r²SCAN gives an O atom (bonded to 2 In and 1 Ga at 1.85 to 2.17 Å) in low-density a-InGaZnO4 (ρ = 4.75 g/cm³) (no defects, quench #8) (remark: such values missed their lab check; a learned potential made the glass) a ¹⁷O NMR quadrupolar coupling parameter C_Q of 5.73 MHz and an asymmetry parameter η of the electric field gradient tensor of 0.22.